{"compound": "monoclinic HfO2", "space_group": "P21/c", "system": "C on O's site next to S on O's site, charge +1, spin 1/2, on the O site with 3 Hf at a mean 2.08 Å and the O site with 3 Hf at a mean 2.08 Å, about C1 symmetry, nucleus: S with 1 C at 1.72 Å and 4 Hf at 2.42 to 3.06 Å, part of the defect, 1.72 Å from the atom with the most spin", "method": "DD-PBE0 on HSE06 geometries", "e²Qq/h of ³³S [MHz]": -22.4, "net spin within the atom's Voronoi cell [electrons]": 0.112}
{"compound": "aluminium nitride", "system": "substitutional B on the Al site neighboring substitutional S on the N site, charge 0, spin 1/2, about Cs symmetry, nucleus: S with 3 Al at 2.18 to 2.21 Å, part of the defect, 2.52 Å from the atom with the most spin", "method": "r2SCAN on HSE06 geometries", "remark": "this charge is never the stable one", "e²Qq/h of ³³S [MHz]": 6.36, "net spin within the atom's Voronoi cell [electrons]": 0.014}